Simulation summary

tetragonal Rh3CuGa4 (I4/mmm, tetragonal) by vdW-DF3-opt2 (remark: doubtful: it includes the strain energy of another functional's geometry) → formation enthalpy -0.5 eV/atom
tetragonal In4Al3N7 (I-4m2, tetragonal) by PET-OMat-S (machine-learned potential) → formation enthalpy -0.5 eV/atom
orthorhombic K2MnI3Cl3 (Fmm2, orthorhombic) by r2SCAN+rVV10 (remark: doubtful: it includes the strain energy of another functional's geometry) → formation enthalpy -1.5 eV/atom
tetragonal Zn2SnS4 (P-42m, tetragonal) by DFT (PBEsol) → formation enthalpy -0.6 eV/atom
Mn4Co3Ni (Fmm2) by BLYP (remark: doubtful: it includes the strain energy of another functional's geometry) → formation enthalpy 0.1 eV/atom
monoclinic Y2Pt6Al (C2/m, monoclinic) by optB88-vdW (remark: doubtful: it includes the strain energy of another functional's geometry) → formation enthalpy -1.1 eV/atom
orthorhombic Ru2Ge (Pnma, orthorhombic) by DFT (r2SCAN) → formation enthalpy -0.1 eV/atom
YGa3 (Pm-3m) by DFT (r2SCAN) → formation enthalpy -0.6 eV/atom